First-principles data

* tetragonal Hf1 O4 Sn1 (P-4m2, #115): WC calculated band gap Eg 1.9 eV
* GaInAsSb (P3m1), -0.75% biaxial strain in the (0001) plane: HSEsol calculated band gap Eg 0.0 eV
* orthorhombic Ga1 N4 Sc3 (Pmmm, #47): PBE calculated band gap Eg 0.5 eV
* hexagonal boron nitride, ε_biax = +2% in the (0001) plane: HSE06@PBE calculated band gap Eg 4.6 eV; vs measured: unstrained BN (hexagonal, P63/mmc): band gap 6.4 eV (approximate)
* rhombohedral Ba1 O2 Sr1 (R-3m, #166): HSE06@PBE calculated band gap Eg 4.1 eV
* monoclinic Ag2 Cs2 Ge1 O6 Si1 (C2, #5): HSE06 calculated band gap Eg 2.9 eV
* rhombohedral As3 In4 N1 (R3m, #160), ε_biax = -2.4% in the (10-10) plane: PBE calculated band gap Eg 0.0 eV
* orthorhombic As1 B4 P2 Sb1 (Pmm2, #25), [001] axis strained uniaxially by +1%: PBEsol0 calculated band gap Eg 2.0 eV
* trigonal Hf3 Mo1 N6 Nb2 (P-3m1, #164): r2SCAN calculated band gap Eg 0.0 eV
* tetragonal zinc monoxide (ZnO) (P42/mnm, #136): PBEsol calculated band gap Eg 0.7 eV; vs measured: ZnO (P63mc): band gap 3.44 eV (0 K)
* orthorhombic F3 N3 Pb2 Sn2 (Pmmm, #47): HSE06 calculated band gap Eg 0.7 eV
* orthorhombic Hf1 Si4 Ta3 (Pmmm, #47), under 20 GPa pressure: r2SCAN calculated band gap Eg 0.0 eV
* sodalite-type magnesium monoxide: PBE0 calculated band gap Eg 5.2 eV; vs measured: MgO (Fm-3m): band gap 7.77 eV
* Al2NP (P3m1), +2.4% uniaxial strain along [1-100], other dimensions held: PBE0 (remark: doubtful: the step to a band edge, which was taken from another method's bands, may not hold here) calculated band gap Eg 0.0 eV
* trigonal Cr1 Mo1 N4 W2 (P3m1, #156): PBEsol calculated band gap Eg 0.0 eV
* orthorhombic silicon(IV) oxide (SiO2) (Pna21, #33), shear strain of +0.75% between the [100] and [010] directions: optB88-vdW calculated band gap Eg 5.5 eV; vs measured: unstrained SiO2 (hexagonal, P3121): band gap 8.9 eV (direct)
* orthorhombic Ag1 In1 O1 (Cmme, #67): PBEsol calculated band gap Eg 0.0 eV
* monoclinic Mg1 O6 Sn2 Zn1 (Cm, #8): HSE06@PBE calculated band gap Eg 3.3 eV
* S1 Se5 Sn2 Ti1, 2D form: PBEsol calculated band gap Eg 0.0 eV
* Sn2S3Se, sheet: HSE06@PBE calculated band gap Eg 1.8 eV
* rhombohedral Na2 Nb1 O6 Ta1 (R-3, #148): HSE06@PBE calculated band gap Eg 4.1 eV
* Cd5S3Se2 (R3m): HSEsol calculated band gap Eg 1.5 eV
* rhombohedral As1 B6 N5 (R32, #155), under 4.5 GPa pressure: HSE06@PBE calculated band gap Eg 2.3 eV
* tetragonal In1 Pb1 Pt5 (P4/mmm, #123): PBEsol calculated band gap Eg 0.0 eV